Calculated properties

According to PET-OMat-S (machine-learned potential), TlAl3P4 (P3m1) has a c44 of 34.92 GPa, a Poisson's ratio (Hill) of 0.269, a polycrystalline P-wave velocity of 5.761 km/s, an aggregate shear-wave velocity VS of 3.240 km/s and a Debye temperature ΘD from the average sound velocity of 380.2 K.
At the SevenNet-l3i5 (machine-learned potential) level, RuTiAl (I4mm) shows a c44 of 32.00 GPa, a Poisson's ratio (Hill) of 0.431, a polycrystalline P-wave velocity of 5.305 km/s, an aggregate shear-wave velocity VS of 1.851 km/s and a Debye temperature ΘD from the average sound velocity of 255.4 K.
At the PET-MAD-S 1.6 (machine-learned potential) level, CsLaTeSe (R3m) shows a c44 of 15.77 GPa, a Poisson's ratio (Hill) of 0.258, a polycrystalline P-wave velocity of 3.168 km/s, an aggregate shear-wave velocity VS of 1.809 km/s and a Debye temperature ΘD from the average sound velocity of 175.5 K.
At the LDA+SOC level, Fr2NaGaF6 (Fm-3m) shows a c44 of 27.61 GPa, a Poisson's ratio (Hill) of 0.330, a polycrystalline P-wave velocity of 3.322 km/s, an aggregate shear-wave velocity VS of 1.675 km/s and a Debye temperature ΘD from the average sound velocity of 222.3 K.
According to Stillinger-Weber (force field), CdZn3S3Te (P3m1) has a c44 of 29.28 GPa, a Poisson's ratio (Hill) of 0.320, a polycrystalline P-wave velocity of 5.483 km/s, an aggregate shear-wave velocity VS of 2.820 km/s and a Debye temperature ΘD from the average sound velocity of 329.3 K.
At the MACE-MPA-0 (machine-learned potential) level, Nb3CoAl3Ge2 (P-62m) shows a c44 of 102.9 GPa, a Poisson's ratio (Hill) of 0.352, a polycrystalline P-wave velocity of 6.465 km/s, an aggregate shear-wave velocity VS of 3.093 km/s and a Debye temperature ΘD from the average sound velocity of 416.7 K.
According to MACE-MPA-0 (machine-learned potential), Ta2Ti3Ge (R-3m) has a c44 of 65.43 GPa, a Poisson's ratio (Hill) of 0.347, a polycrystalline P-wave velocity of 4.356 km/s, an aggregate shear-wave velocity VS of 2.107 km/s and a Debye temperature ΘD from the average sound velocity of 276.9 K.
At the PET-OMat-S (machine-learned potential) level, Co3ZnAl2 (P4/mmm) shows a c44 of 134.5 GPa, a Poisson's ratio (Hill) of 0.248, a polycrystalline P-wave velocity of 6.616 km/s, an aggregate shear-wave velocity VS of 3.828 km/s and a Debye temperature ΘD from the average sound velocity of 557.7 K.
At the PET-OMAD-S (machine-learned potential) level, LaAgGa2 (R-3m) shows a c44 of 35.67 GPa, a Poisson's ratio (Hill) of 0.320, a polycrystalline P-wave velocity of 3.704 km/s, an aggregate shear-wave velocity VS of 1.905 km/s and a Debye temperature ΘD from the average sound velocity of 228.5 K.
At the SevenNet-l3i5 (machine-learned potential) level, La3Zn2Al (P4/mmm) shows a c44 of 30.17 GPa, a Poisson's ratio (Hill) of 0.347, a polycrystalline P-wave velocity of 3.402 km/s, an aggregate shear-wave velocity VS of 1.646 km/s and a Debye temperature ΘD from the average sound velocity of 183.9 K.
At the PET-OMAD-S (machine-learned potential) level, Hg5SeTe4 (I-4) shows a c44 of 18.32 GPa, a Poisson's ratio (Hill) of 0.371, a polycrystalline P-wave velocity of 2.685 km/s, an aggregate shear-wave velocity VS of 1.216 km/s and a Debye temperature ΘD from the average sound velocity of 126.7 K.
According to PET-OMat-S (machine-learned potential), Ca2IrGaN (P4/mmm) has a c44 of 39.48 GPa, a Poisson's ratio (Hill) of 0.290, a polycrystalline P-wave velocity of 4.607 km/s, an aggregate shear-wave velocity VS of 2.507 km/s and a Debye temperature ΘD from the average sound velocity of 309.1 K.
According to GFN1-xTB (tight binding), Si3Ge2Sn (I-4m2) has a c44 of 37.42 GPa, a Poisson's ratio (Hill) of 0.312, an empirical-model Hv of 5.046 GPa, a polycrystalline P-wave velocity of 5.524 km/s, an aggregate shear-wave velocity VS of 2.889 km/s and a Debye temperature ΘD from the average sound velocity of 333.3 K.
At the PET-OMat-S (machine-learned potential) level, LuYRu2Si2 (P4mm) shows a c44 of 41.05 GPa, a Poisson's ratio (Hill) of 0.271, a polycrystalline P-wave velocity of 4.786 km/s, an aggregate shear-wave velocity VS of 2.682 km/s and a Debye temperature ΘD from the average sound velocity of 333.2 K.
According to PET-OMat-S (machine-learned potential), BaPbTe2 (R-3m) has a c44 of 27.94 GPa, a Poisson's ratio (Hill) of 0.274, a polycrystalline P-wave velocity of 2.979 km/s, an aggregate shear-wave velocity VS of 1.663 km/s and a Debye temperature ΘD from the average sound velocity of 161.2 K.
According to PET-OMAD-S (machine-learned potential), Hg3Zn4Se7 (I-4m2) has a c44 of 29.88 GPa, a Poisson's ratio (Hill) of 0.335, a polycrystalline P-wave velocity of 3.543 km/s, an aggregate shear-wave velocity VS of 1.764 km/s and a Debye temperature ΘD from the average sound velocity of 201.7 K.
At the PET-OMAD-S (machine-learned potential) level, BeMg3S2Se2 (R3m) shows a c44 of 13.15 GPa, a Poisson's ratio (Hill) of 0.349, a polycrystalline P-wave velocity of 5.319 km/s, an aggregate shear-wave velocity VS of 2.563 km/s and a Debye temperature ΘD from the average sound velocity of 306.3 K.
According to rev-vdW-DF2, AgHg2InSe4 (I-42m) has a c44 of 16.75 GPa, a Poisson's ratio (Hill) of 0.387, a polycrystalline P-wave velocity of 3.051 km/s, an aggregate shear-wave velocity VS of 1.311 km/s and a Debye temperature ΘD from the average sound velocity of 142.4 K.
According to SevenNet-0 (machine-learned potential), Sc3Sb2Te (P-3m1) has a c44 of 32.70 GPa, a Poisson's ratio (Hill) of 0.331, a polycrystalline P-wave velocity of 3.948 km/s, an aggregate shear-wave velocity VS of 1.986 km/s and a Debye temperature ΘD from the average sound velocity of 224.2 K.
At the DFT-PBEsol level, BaPdO3 (P63mc) shows a c44 of 11.89 GPa, a highest Gamma-point phonon wavenumber of the calculated cell of 601.5 cm^-1, a Poisson's ratio (Hill) of 0.323, a polycrystalline P-wave velocity of 4.057 km/s, an aggregate shear-wave velocity VS of 2.075 km/s and a Debye temperature ΘD from the average sound velocity of 281.9 K.
According to PET-OMat-S (machine-learned potential), BaSnTe (P-6m2) has a c44 of 10.37 GPa, a Poisson's ratio (Hill) of 0.370, a polycrystalline P-wave velocity of 2.575 km/s, an aggregate shear-wave velocity VS of 1.169 km/s and a Debye temperature ΘD from the average sound velocity of 117.9 K.
According to PET-OMAD-S (machine-learned potential), Ta4Nb3 (R-3m) has a c44 of 20.66 GPa, a Poisson's ratio (Hill) of 0.440, a polycrystalline P-wave velocity of 3.736 km/s, an aggregate shear-wave velocity VS of 1.222 km/s and a Debye temperature ΘD from the average sound velocity of 159.1 K.
At the DFT-PBEsol level, In3Ga3As4P2 (P3m1) shows a c44 of 29.91 GPa, a Poisson's ratio (Hill) of 0.276, an empirical-model Hv of 5.119 GPa, a polycrystalline P-wave velocity of 4.601 km/s, an aggregate shear-wave velocity VS of 2.560 km/s and a Debye temperature ΘD from the average sound velocity of 292.3 K.
At the SevenNet-0 (machine-learned potential) level, Ga2Al2P3Sb (P3m1) shows a c44 of 21.30 GPa, a Poisson's ratio (Hill) of 0.334, an empirical-model Hv of 3.897 GPa, a polycrystalline P-wave velocity of 5.261 km/s, an aggregate shear-wave velocity VS of 2.624 km/s and a Debye temperature ΘD from the average sound velocity of 310.0 K.